Simulation summary

According to DFT-r2SCAN, Mg3Al13O2 in P-3m1 has a volume of 14.9 Å3/atom. According to DFT-r2SCAN, MgGa2S4 in No. 227 has a r2SCAN electronic dielectric constant of 6.12. According to r²SCAN, Reuss's bound at 300 K, L12 CrNi3 has a r2SCAN-calculated K_Reuss at 300 K of 181.4 GPa. According to DFT-r2SCAN, NaMgBr2Cl in Pnma has an E_form of -1.84 eV per atom. At the DFT-r2SCAN level, Sr8MnGe in R3m shows a volume of 48.7 Å3/atom. At the r²SCAN+U with the gap of HSE06, with independent particles level, Sc2WO6 in No. 136 shows a thin-film extinction coefficient (k) at λ = 193 nm of 1.17 and a 193 nm refractive index (RI) of the film of 1.87. According to DFT-HSE06, AlCrP2O2N4 in No. 8 has a computed E_g of 3.86 eV. At the DFT-r2SCAN level, FeCo3Ni4 in No. 123 shows a largest local moment of 3.05 μ_B, a net magnetization of 1.52 T, an unsigned degree of spin polarisation at E_F of 52 % and a FM stabilisation energy against the most favourable competing order of 62 meV per magnetic atom.